Simulation summary

Compound, Symmetry, Case, Method, Result
trigonal TlGeSbBr6, P312, "neutral lithium in an interstitial position, supercell of 27 atoms", DFT-r2SCAN, theoretical maximum gap around the Fermi energy 1.839 eV; theoretical E_LUMO − E_HOMO 0.000 eV
monoclinic FeCo2Pt5Ni2 (110) surface, P2/m, 9.2 Å thick layer, DFT-HSE06, theoretical bandgap 0.00 eV